Simulation summary

DLPNO-CCSD(T)/CBS//B3LYP-D4 plus ωB97M-V/SMD solvation gives aqueous-phase Si–N bond breaking by HF in silicon nitride modeled by the Si(NH2)2(OH)-NHSiH3 cluster (3 further explicit waters, etchant at 1 mol/L, an alternative to the lowest path found, associative path) (remark: this method missed its lab check; ωB97M-V's Si-N barriers are far below those from measured etch rates) a Gibbs energy barrier at 25 °C (largest rise from the reactants or any minimum reached first) of 56.9 kJ/mol.
r2SCAN on r2SCAN+rVV10 geometries gives reacted AlMe3 (split into C2H6AlF (with F from the slab, on F) and CH3 (on Si)) on F-terminated Si(100)-(2×1) (one F per dimer atom) (coverage 0.85 per nm²) (remark: other products may be lower) a shift of the vacuum level by the adsorbate (relative to the adsorbate-free surface) of -0.68 eV.
PBE0-D3(BJ) gives the gas-phase reaction Ca(NMe2)2 → CaH(NMe2) + MeN=CH2 (remark: not checked against measurements; the saddle lies below the separated products) an activation enthalpy at 298 K (one step) of 99.1 kJ/mol and an activation entropy at 298 K and 1 bar (one step) of 7 J/(mol K).
optB86b-vdW on r2SCAN geometries predicts that Cu diffusing interstitially in Zr [P63/mmc] (remark: the same calculation in r2SCAN missed its lab check; a lower path may be missing) has an energy of the highest saddle above the substitutional guest of 1.39 eV.
HSE06 on r2SCAN+rVV10 geometries predicts that layered hexagonal (held flat) Ga0.75Sc0.25N with Lu on 12.5% of the cation sites (stress-free, one quasi-random Ga30Sc12Lu6N48 cell) (remark: this method missed its lab check) has a calculated band gap (counting any defect levels) of 2.58 eV.
r2SCAN+rVV10 predicts that a substrate-free alpha-Al2O3 film (R-3c corundum) with (11-20) orientation and 10 layers of cations (indexed on a 4.8 × 4.8 × 13.0 Å cell, bare) (remark: the same calculation in HSE06 missed its lab check; the k-mesh can miss a band edge) has an ionisation energy (from the bulk band edge, mean of both faces) of 8.80 eV.
a mean-field microkinetic model on rev-vdW-DF2 (worse than guessing on published processes) predicts that the thermal ALD cycle RuF5 / purge / HCOOH / purge for Ru on Ru(0001) (doses: 10 Pa for 2 s then 100 Pa for 10 s, with 5 s purges) (remark: this model missed its lab check; no growth of Ru; that may be false, as this functional puts deposition too far uphill) has a net Ru growth per cycle (200 °C) of 0.00 atoms/nm², a net Ru growth per cycle (300 °C) of 0.00 atoms/nm² and a net Ru growth per cycle (400 °C) of 0.00 atoms/nm².
LAK on r2SCAN geometries gives an O atom (bonded to 1 In and 2 Ga; 3.51 Å from the defect) at an O vacancy (charge +2; the missing O was bonded to 3 Ga; nearest metals Ga at 1.7 Å, Ga at 2.1 Å, Ga at 2.2 Å, Ga at 2.4 Å and Ga at 3.2 Å) in a-In-Ga-O (cation ratio In:Ga = 1:5) (remark: such values missed their lab check; a learned potential made the glass) a quadrupole coupling C_Q of ¹⁷O of 5.01 MHz.
HSE06 on r2SCAN+rVV10 geometries predicts that t-ZrO2 (P42/nmc) with 3.12% N on the anion sites and 1.56% compensating O vacancies (per O site) (stress-free, Zr32O61N2 cell) (remark: the same calculation in r2SCAN+rVV10 missed its lab check) has an energy relative to the polar Pca21 phase of 18.1 meV per formula unit.
r2SCAN-D4/SMD//B3LYP-D4 with no outer waters predicts that the aqueous conversion of [Nb(O2)3(H2O)]⁻ (roughly capped octahedral, singlet, ligand bound by 6 O) to [Nb(O2)3(H2O)2]⁻ (dodecahedral, singlet, ligand bound by 6 O) (balanced by liquid water; ligand, in any protonation state: peroxide) (remark: not checked against measurements) has a standard Gibbs energy change at 25 °C of 7.3 kJ/mol.
r2SCAN+rVV10 gives the band of the symmetric C-H stretch of CH2 bonded to two C (one mode per cell) at the reacting site after the step O-H* + Ru(EtCp)(dmpd) → O-Ru(EtCp)* + Hdmpd (dmpd = 2,4-dimethylpentadienyl) on Q³ α-cristobalite SiO2(101) surface (4.9 SiOH nm⁻²) (1.6 nm² cell) (remark: such values missed their lab check in r2SCAN+rVV10; the product may have lower forms) a harmonic wavenumber of 2983 cm-1, an anharmonic wavenumber (Morse estimate) of 2850 cm-1 and a harmonic wavenumber with D in place of H of 2173 cm-1.
B2GP-PLYP-D3(BJ)//ωB97X-D3(BJ) predicts that the gas-phase ion-pair formation e⁻ + Mo(CO)(CNMe) → Mo(CO)⁺ + CNMe⁻ (as loosely held pieces) + e⁻ (CNMe: methyl isocyanide) (remark: not checked against measurements; a ground state's spin is unsure) has a thermochemical threshold energy at 0 K of 8.52 eV.
ωB97M-V//ωB97X-D3(BJ) predicts that the gas-phase ion-pair formation e⁻ + AlMe(OiPr) → AlMe⁺ + OiPr⁻ + e⁻ (remark: not checked against measurements) has a thermochemical threshold energy at 0 K of 9.28 eV.
HSE06 on r2SCAN geometries predicts that an O atom (bonded to 2 In, 1 Ga and 1 Zn; 3.14 Å from the defect) at an O vacancy holding two H (charge +2; as one H on metal and a hydroxyl; the missing O was bonded to 2 In and 1 Zn; nearest metals In at 2.0 Å, In at 2.3 Å, Zn at 2.7 Å, Ga at 3.4 Å and Ga at 3.6 Å) in a-InGaZnO4 (remark: such values missed their lab check; a learned potential made the glass; the structure isn't a minimum in HSE06) has a quadrupole coupling C_Q of ¹⁷O of -2.65 MHz.
r2SCAN+rVV10 predicts that wurtzite ZnO(0001), hydroxylated (5.6 bridging OH nm⁻²), after HCl uptake of 5.5 nm⁻² (1.08 nm² cell) (remark: a rebuilt layer, which a real surface needn't reach; the polar slab has an unscreened field) has a highest occupied level of the slab's upper half (relative to vacuum) of -7.10 eV and a lowest unoccupied level of the slab's upper half (relative to vacuum) of -5.37 eV.
ωB97M-V/SMD//B3LYP-D4 predicts that the HF-induced Si-Si cleavage of the SiGe model cluster Si(GeH3)2(OH)-SiH3 in water (3 further explicit waters, etchant at 1 mol/L, associative path) (remark: this method missed its lab check) has a Gibbs energy barrier at 25 °C (largest rise from the reactants or any minimum reached first) of 94.2 kJ/mol, a log10 of the Eyring rate per bond in s⁻¹ (25 °C, 1 mol/L of etchant) of -3.7 and a log10 of the second-order Eyring rate constant per bond in L mol⁻¹ s⁻¹ (25 °C, dilute limit) of -3.7.
HSE06 ΔSCF on r2SCAN geometries gives a H–O defect pair (H_i–O_i) in bixbyite Y2O3 (charge +1, atom: O with 1 H at 0.99 Å, 4 Y at 2.37 to 2.81 Å and 1 O at 2.72 Å, 1.0 Å from the defect) (remark: such values missed their lab check) a core-level O 1s binding-energy shift (relative to the perfect crystal) of 2.70 eV.
r²SCAN gives ZrO2 in the tetragonal P42/nmc phase with 6.25% yttrium and 6.25% tantalum substitution on the cation sublattice (clamped to the polar phase's (001) plane at -2% biaxial strain, in its own lowest orientation, one quasi-random Zr28Y2Ta2O64 cell) (remark: the same calculation in r2SCAN+rVV10 missed its lab check) an energy relative to the polar Pca21 film of 9.2 meV per formula unit.
r2SCAN+rVV10 predicts that a 5-layer stack of BN in Ab Ca Ab Ca Ab stacking (sites lettered from the bottom, anions in capitals) (remark: not checked against measurements) has an interlayer binding energy (per interface) of 21.55 meV/Å².
RPBE on r2SCAN geometries predicts that Ta-site Ni (Ni_Ta) in TiTaN2 [I41/amd] (an ordered alloy) (remark: not checked against measurements) has a solution energy (against bulk Ni and bulk Ta) of 1.76 eV.
PBE0-D3(BJ)//ωB97X-D3(BJ) gives the gas-phase dissociative electron attachment e⁻ + B(vinyl)Cl2 → BCl2 + C2H3⁻ (remark: not checked against measurements) a thermochemical threshold energy at 0 K of 4.33 eV.
ωB97X-D3(BJ) gives the product complex of the gas-phase silylation Al(CH3CH(CH3)O)(CH3)2 + Si2H6 → Al(CH3CH(CH3)O)(SiH3)(CH3) + SiH3CH3 (singlet) a Al-C distance (bond that the reaction breaks) of 3.66 Å, a Al-C Mayer bond order (bond that the reaction breaks) of 0.00, a Si-Si distance (bond that the reaction breaks) of 4.49 Å, a Si-Si Mayer bond order (bond that the reaction breaks) of 0.00, a Al-Si distance (bond that the reaction forms) of 2.44 Å and a Al-Si Mayer bond order (bond that the reaction forms) of 0.94.
PBEsol gives Sr-site-substituted SrTiO3 in the perovskite structure (4 Ca per 8 f.u.) (one quasi-random cell, (001) film at +3% biaxial strain, space group Pm, pseudocubic axes a ≤ b) (remark: not checked against measurements; the perovskite cell's tilts and polarity may come from its cation order; for one orientation of the dopants) a mean bond angle at the anions that join octahedra of 158.6 degrees.
r2SCAN+rVV10 gives benzene adsorbed on bare NiAl(110) (coverage 1.08 per nm², intact) a shortest nonbonded distance from adsorbate C to surface Al of 3.38 Å.